Computed values

SrBiS2F (P4/nmm) by r2SCAN+rVV10 => mass per unit volume 5.58 g/cm3, formation energy with respect to competing phases -6 meV atom⁻¹, energy of cohesion 4.33 eV atom⁻¹
Fe3Co2In3 (R3m) by r2SCAN => mass per unit volume 8.88 g/cm3, formation energy with respect to competing phases 350 meV atom⁻¹, energy of cohesion 3.60 eV atom⁻¹, total density of states (TDOS) at EF 0.55 per eV per atom
Hf₈CN₄ (R-3m, #166) by r2SCAN => mass per unit volume 13.26 g/cm3, formation energy with respect to competing phases 59 meV atom⁻¹, energy of cohesion 7.34 eV atom⁻¹, total density of states (TDOS) at EF 0.45 per eV per atom
Cd₄Te₂SeS (I-4, #82) by r2SCAN => mass per unit volume 5.48 g/cm3, formation energy with respect to competing phases 16 meV atom⁻¹, energy of cohesion 2.45 eV atom⁻¹
Ti₄N (Cmmm, #65) by r2SCAN => mass per unit volume 4.68 g/cm3, formation energy with respect to competing phases 32 meV atom⁻¹, energy of cohesion 5.55 eV atom⁻¹, total density of states (TDOS) at EF 0.51 per eV per atom
MgNi₂SbO₆ (R3, #146) by r2SCAN+rVV10 => mass per unit volume 5.88 g/cm3, formation energy with respect to competing phases 24 meV atom⁻¹, energy of cohesion 4.88 eV atom⁻¹
PrFe₄B₄ (P4₂/n, #86) by r2SCAN => mass per unit volume 6.86 g/cm3, formation energy with respect to competing phases 53 meV atom⁻¹, total density of states (TDOS) at EF 0.43 per eV per atom
FeSi-type ruthenium monosilicide by r2SCAN => mass per unit volume 8.24 g/cm3, formation energy with respect to competing phases -77 meV atom⁻¹, energy of cohesion 6.13 eV atom⁻¹; vs lab value: density 8.3 g/cm³ (cubic, T^4)
Ta₄Co₄Si₇ (I4/mmm, #139) by r2SCAN => mass per unit volume 10.05 g/cm3, formation energy with respect to competing phases -4 meV atom⁻¹, energy of cohesion 6.11 eV atom⁻¹, total density of states (TDOS) at EF 0.43 per eV per atom
Heusler ScCu₂In (Fm-3m, #225) by r2SCAN => mass per unit volume 7.40 g/cm3, formation energy with respect to competing phases 9 meV atom⁻¹, energy of cohesion 3.91 eV atom⁻¹, total density of states (TDOS) at EF 0.36 per eV per atom
Ga2Si2O7 (C2/c) by r2SCAN => mass per unit volume 4.21 g/cm3, formation energy with respect to competing phases 27 meV atom⁻¹, energy of cohesion 5.74 eV atom⁻¹
HfMnGe (P-62m, #189) by r2SCAN => mass per unit volume 10.23 g/cm3, formation energy with respect to competing phases -129 meV atom⁻¹, energy of cohesion 5.12 eV atom⁻¹, total density of states (TDOS) at EF 0.39 per eV per atom
SrBi2Nb2O9 (Cmc21) by r2SCAN => mass per unit volume 7.13 g/cm3, formation energy with respect to competing phases -18 meV atom⁻¹, energy of cohesion 5.67 eV atom⁻¹; vs lab value: density 7.293 g/cm³ (orthorhombic Aurivillius, ceramic, X-ray density, XRD Rietveld refinement)
Ni2PtSi (I4/mcm) by r2SCAN => mass per unit volume 11.83 g/cm3, formation energy with respect to competing phases 19 meV atom⁻¹, energy of cohesion 5.40 eV atom⁻¹, total density of states (TDOS) at EF 0.27 per eV per atom
MnCoNiSn (P4/nmm, #129) by r2SCAN => mass per unit volume 8.93 g/cm3, formation energy with respect to competing phases -18 meV atom⁻¹, energy of cohesion 4.16 eV atom⁻¹, total density of states (TDOS) at EF 0.33 per eV per atom
HfPtZn2 (Cmcm) by r2SCAN => mass per unit volume 12.94 g/cm3, formation energy with respect to competing phases 18 meV atom⁻¹, energy of cohesion 4.42 eV atom⁻¹, total density of states (TDOS) at EF 0.28 per eV per atom
ScTi₄N₅ (Immm, #71) by r2SCAN => mass per unit volume 5.19 g/cm3, formation energy with respect to competing phases 13 meV atom⁻¹, energy of cohesion 6.65 eV atom⁻¹, total density of states (TDOS) at EF 0.37 per eV per atom
brannerite-type zinc metavanadate by r2SCAN => mass per unit volume 4.36 g/cm3, formation energy with respect to competing phases 5 meV atom⁻¹, energy of cohesion 5.43 eV atom⁻¹; vs lab value: ZnV2O6 (C2): density 4350 kg/m³
Sc3PbN (Pm-3m) by r2SCAN => mass per unit volume 6.61 g/cm3, formation energy with respect to competing phases 10 meV atom⁻¹, energy of cohesion 5.13 eV atom⁻¹, total density of states (TDOS) at EF 0.62 per eV per atom
Cd₃Te₂S (P3m1, #156) by r2SCAN => mass per unit volume 5.44 g/cm3, formation energy with respect to competing phases 46 meV atom⁻¹, energy of cohesion 2.39 eV atom⁻¹
LaY₂Au₃ (Cmmm, #65) by r2SCAN => mass per unit volume 10.34 g/cm3, energy of cohesion 4.61 eV atom⁻¹, total density of states (TDOS) at EF 0.61 per eV per atom
CaZrSb (P4/nmm, #129) by r2SCAN => mass per unit volume 5.23 g/cm3, formation energy with respect to competing phases 18 meV atom⁻¹, energy of cohesion 4.36 eV atom⁻¹, total density of states (TDOS) at EF 0.27 per eV per atom
chalcopyrite zinc silicon arsenide by r2SCAN+rVV10 => mass per unit volume 4.75 g/cm3, formation energy with respect to competing phases -111 meV atom⁻¹, energy of cohesion 3.42 eV atom⁻¹; vs lab value: density 4.69 g/cm³ (chalcopyrite, pycnometric)
La₆In₂C (Fm-3m, #225) by r2SCAN => mass per unit volume 6.48 g/cm3, formation energy with respect to competing phases 4 meV atom⁻¹, energy of cohesion 4.46 eV atom⁻¹, total density of states (TDOS) at EF 0.56 per eV per atom